First-principles data

Within PBEsol, Ag incorporated on the Ti sublattice in Zr3Ti3NiSb2 (P31m) (1 in 9) is found to have a substitution energy of 0.5 eV.

Ti2VGe2 (P4/mbm) was studied in SevenNet-0 (machine-learned potential), where its elastic constant C44 equals 49.18 GPa, its Poisson's ratio (Hill average) equals 0.371, its longitudinal speed of sound in a polycrystal equals 5.310 km/s, its transverse speed of sound in a polycrystal equals 2.403 km/s and its elastic Debye temperature equals 322.5 K.

Sr4Zn2As2BiSb (Cm) was studied in PET-OMat-S+D3(BJ) (machine-learned potential), where its shear modulus (Hill average) equals 26.18 GPa, its Young's modulus (Hill average) equals 63.62 GPa, its highest zone-centre vibration of the computed cell equals 222.7 cm⁻¹, its energy of mixing from Sr2ZnAsBi and Sr2ZnAsSb in the Cmc21 structure equals 0.902 meV/atom, its Poisson's ratio (Hill average) equals 0.215 and its longitudinal speed of sound in a polycrystal equals 3.656 km/s.

Within PBEsol, the (100) facet of TiPt8 (I4/mmm) (8.3 Å film) is found to have a density of states within about 0.2 eV of the Fermi level of 1.225 states/eV per atom.

The (10-10) facet of Mg3Pd2Ag3 (P-62m) (12.6 Å film) was studied in optB88-vdW, where its work function equals 4.2 eV.

Within r2SCAN+D3(BJ)-ATM, a neutral Ge antisite on the P site in NaGeP (P3m1) (72-atom cell) is found to have a net spin moment of the cell of 1 μB and a largest spin moment on one atom of 0.127 μB.

Within r2SCAN+rVV10, Pb incorporated on the As sublattice in a sheet of AsP3 (1 in 12) (remark: doubtful) is found to have a substitution energy of 1.1 eV.

CaYAgTe3 (Cmcm) was studied in MACE-MPA-0 (machine-learned potential), where its elastic Debye temperature equals 176.0 K.

Nb6WPt (I4/mmm) was studied in r²SCAN, where its lattice constant a equals 4.608 Å, its lattice constant c equals 13.07 Å, its density equals 11.21 g/cm³, its mean distance to the nearest neighbour equals 2.812 Å and its shortest distance between two atoms equals 2.811 Å.

ordered Hg0.2Zn0.8S0.2Te0.5Se0.3 (C2) was studied in PET-MAD-S 1.6 (machine-learned potential), where its bulk modulus equals 53 GPa.

MgNi3 (P6_3/mmc) was studied in LDA, where its density of states within about 0.2 eV of the Fermi level equals 1.062 states/eV per atom, its spin polarisation near the Fermi level equals -42.88 %, its largest spin moment on one atom equals 0.368 μB, its magnetocrystalline anisotropy (positive for an easy axis) equals -0.033 meV/atom, its magnetocrystalline anisotropy per volume (positive for an easy axis) equals -0.465 MJ/m³ and its orbital moment of the most magnetic element equals 0.029 μB.

Within v2-sregTM, a neutral Ir vacancy defect (site 1 of 5) in ScHf3Ir12 (P4/mmm) (32-atom cell) is found to have a density of states within about 0.4 eV of the Fermi level of 0.809 states/eV per atom.

Within HSE06, Cr substituting for Te (6-fold site) in Te4O9 (R-3) (1 in 8) is found to have a calculated widest gap near the Fermi level of 2.523 eV and a calculated gap between filled and empty levels of 2.523 eV.

The (10-10) facet of BaIrRh2In4 (R-3m) (3.9 Å film) was studied in r2SCAN+SOC, where its work function equals 3.8 eV.

Within PBEsol, SrSb2O6 (C2/m) (remark: doubtful) is found to have a hole mass (harmonic mean over directions) of 4.284 m_e.

Ag incorporated on the Mg sublattice in Cs3MgH5 (I4/mcm) (1 in 4) was studied in vdW-DF2 (remark: doubtful: the moment doesn't fit the electron count, so bands are partly filled on this k-mesh), where its net spin moment of the cell equals 0.889 μB and its largest spin moment on one atom equals 0.203 μB.

Ta incorporated on the Nb sublattice in NbRu2Pt (P4/mmm) (1 in 8) was studied in PBEsol, where its substitution energy equals -0.2 eV.

Within BEEF-vdW, the (100) facet of CdVO3 (Pnma) (21.4 Å film) (remark: doubtful: it includes the strain energy of another functional's geometry) is found to have a surface energy of 0.7 J/m².

RuPdGaAl (F-43m) was studied in HSE06, where its bulk modulus equals 201 GPa.

Within r2SCAN+SOC, a neutral Ga-on-Hf antisite (14-fold site) in Hf6CuGa2 (P-62m) (27-atom cell) is found to have a density of states within about 0.4 eV of the Fermi level of 0.760 states/eV per atom.

The (110) surface of Sc3MnNi2 (P4/mmm) (6.6 Å film) was studied in MACE-MPA-0 (machine-learned potential), where its surface energy equals 1.2 J/m².

A 2D sheet of AsS2 (C2) (3 layers) was studied in r2SCAN+D3(BJ)-ATM, where its hole mass (harmonic mean over directions) equals 0.509 m_e.

Pb3Se2Te (C2/m) was studied in rSCAN, where its calculated band gap equals 0.6 eV.

The (110) facet of Ca2YZn3 (P4/mmm) (5.0 Å film) was studied in LDA (remark: doubtful: it includes the strain energy of another functional's geometry), where its surface energy equals 0.9 J/m².

Ir incorporated on the Co sublattice (site 4 of 4) in FeCo7Pt8 (C2/m) (1 in 21) was studied in r²SCAN, where its density of states within about 0.4 eV of the Fermi level equals 0.735 states/eV per atom, its spin polarisation near the Fermi level equals -51.11 %, its net spin moment of the cell equals 60.52 μB and its largest spin moment on one atom equals 3.382 μB.

Within HSE06, Ba2Ti5O9 (P4/mmm) is found to have a density of states within about 0.4 eV of the Fermi level of 0.244 states/eV per atom.

Sr2CuO3 (Immm) was studied in PBEsol+DMFT, where its largest lasting moment of a d shell in the paramagnet equals 0.140 μB, its largest instantaneous moment of a d shell equals 0.759 μB and its mass enhancement of the quasiparticles equals 1.611.

Within PET-MAD-S 1.6 (machine-learned potential), C incorporated on the N sublattice in Ti3Ga2N (P4_132) (1 in 4) is found to have a substitution energy of 2.0 eV.

Sc incorporated on the Ti sublattice in Ti2MoCo (Fm-3m) (1 in 16) was studied in HSE06, where its density of states within about 0.4 eV of the Fermi level equals 0.542 states/eV per atom.

The (101) surface of MnCo5 (P4/mmm) (9.5 Å film) was studied in PBEsol (remark: doubtful), where its mean distance to the nearest neighbour equals 2.364 Å, its distance between the film's outermost nuclei equals 8.544 Å and its shortest distance between two atoms equals 2.284 Å.

Within r²SCAN, the (11-20) surface of Sr3Ni3Ga4 (R3m) (15.4 Å film) is found to have a density of states within about 0.2 eV of the Fermi level of 0.570 states/eV per atom.

The (100) facet of FePd2Ni6 (C2/m) (10.2 Å film) was studied in PBEsol, where its surface energy equals 2.7 J/m².